Computed values

r2SCAN+rVV10 run on InAl2SbAs2 [Imm2] finished: calculated direct gap Eg,dir = 0.863 eV
DFT-PBEsol run on Ge5Sn7 [Pmm2], As substituting for Ge (site 4 of 5), 10% As finished: density of states N(E) averaged over approximately EF ± 0.4 eV = 0.140 states/eV per atom
AM05 run on PdCrSb₂, (10-10)-oriented slab, about 7 Å thick, with arsenic in place of the outermost antimony finished: density of states N(E) averaged over approximately EF ± 0.2 eV = 0.602 states/eV per atom, degree of spin polarisation around EF = 13.28 %, largest atomic spin magnetic moment = 3.204 μB
DFT-PBEsol run on luzonite-type In₀.₂₅Ga₀.₇₅P [P-43m] finished: cell volume per atom = 21.3 Å^3/atom
DFT-PBE run on AgCuS₂ [P2₁/c], (010) face, 4.8 Å thin film finished: mean distance to the closest neighbouring atom = 2.251 Å, slab thickness between the outermost nuclei = 3.652 Å, minimum distance between any two atoms = 2.198 Å
revPBE run on LaBiOSe₂ [P4/nmm] finished: calculated energy gap = 0.68 eV
HSE06@PBE run on ordered Sn₀.₅Si₀.₅O₂ [P-42₁m] finished: calculated direct gap Eg,dir = 3.585 eV
PBE0@PBE run on ordered Mg₀.₆Zn₀.₄O [Immm] finished: calculated direct gap Eg,dir = 5.269 eV
DFT-PBEsol run on CuAl₃ [C2/m], (010) face, 7.0 Å thin film finished: density of states N(E) averaged over approximately EF ± 0.2 eV = 0.413 states/eV per atom
DFT-PBEsol run on In4Ga2Al2Sb3As5 [Amm2] finished: calculated energy gap = 0.00 eV
DFT (LDA) run on Re2Al [I4/mmm], Ti substituting for Re, 1 in 18 finished: density of states N(E) averaged over approximately EF ± 0.4 eV = 0.443 states/eV per atom
mBJ run on MgPbHfTiO₆ [R3m] (remark: doubtful) finished: me* = 2.62 m0
revPBE run on ZnO, neutral Zn-site vacancy, supercell of 36 atoms (remark: doubtful: the moment doesn't fit the electron count, so bands are partly filled on this k-mesh) finished: total spin moment per cell = 1.843 μB, largest atomic spin magnetic moment = 0.256 μB
PBE+D3(BJ) run on ordered GaSe₀.₅S₀.₅ [P-3m1], nanosheet, N = 3 layers finished: calculated energy gap = 1.57 eV
PET-OMat-S (machine-learned potential) run on WSeTe [P6₃mc], neutral Se-site vacancy, pure-element reservoirs, 24-atom supercell (remark: doubtful: it includes the strain energy of another functional's geometry) finished: formation energy = 3.37 eV
DFT-PBE run on alpha-cristobalite SiO2 [P41212], neutral H interstitial, 24-atom cell finished: maximum displacement of a host atom from its unrelaxed position = 0.040 Å
DFT (LDA) run on Au₂Ag, (0001)-oriented slab, ~14 Å thick ({111} of the parent cubic lattice), outermost Au replaced by Ni finished: density of states N(E) averaged over approximately EF ± 0.2 eV = 1.314 states/eV per atom, degree of spin polarisation around EF = -74.04 %, largest atomic spin magnetic moment = 0.548 μB
DFT-PBEsol run on CoPdSi₂ [P2₁], (001) face, 13.8 Å thin film finished: work function = 4.91 eV
rev-vdW-DF2 run on SnPb3O4 [I4mm], sheet, 1 layer finished: calculated direct gap Eg,dir = 2.318 eV
PET-OMAD-S (machine-learned potential) run on Cd2SSe [R-3m] finished: cell volume per atom = 21.0 Å^3/atom
r2SCAN+rVV10 run on Cu₃In₂AlO₆ [C2/m], (100) face, 5.1 Å thin film finished: electron affinity = 4.29 eV
optB88-vdW run on GaAl3O6 [P1], Si substituting for Al (site 2 of 3), 1 in 9 (remark: doubtful: it includes the strain energy of another functional's geometry) finished: substitution energy = 4.05 eV
HSE06@PBE run on CdI2-type MgI₂, nanosheet, N = 2 layers finished: calculated energy gap = 4.57 eV
DFT-PBEsol run on B6C3SeS2, sheet (remark: doubtful) finished: electron affinity = 3.69 eV